HSE06 ΔSCF on r2SCAN+rVV10 geometries run on Ge(100)-(2×1), with one OH and one H on each dimer, and every OH on the same side of the row, surface Ge atom (bonded to O and 2 Ge, and to F of the adsorbate; 1.7 Å below the adsorbate-free surface's top heavy atom) beside reacted ClF3 (split into ClF (with no bond to the surface) and 2 × F (on Ge)), coverage 0.78 per nm² (remark: a 3p hole stands in for the 3d one; other products may be lower) finished: BE(Ge 3d5/2) relative to E_vac of the surface prior to adsorption (single-line experimental calibration) = 35.24 eV, ΔEB(Ge 3d5/2) relative to the substrate line = 1.29 eV
HSE06 ΔSCF on r2SCAN+rVV10 geometries run on Si0.5Ge0.5(100)-(2×1) with the dangling bond of every dimer atom saturated by one Cl, surface Ge atom (bonded to H and 3 Si; 2.0 Å below the adsorbate-free surface's top heavy atom) beside reacted trisilylamine (split into ClH8NSi3 (with Cl from the slab, with no bond to the surface) and H (on Ge)), coverage 0.82 per nm² (remark: its lab check passed, but had no case like this; one random arrangement of the alloy; a 3p hole stands in for the 3d one; other products may be lower) finished: BE(Ge 3d5/2) relative to E_vac of the surface prior to adsorption (single-line experimental calibration) = 35.23 eV, ΔEB(Ge 3d5/2) relative to the substrate line = 0.11 eV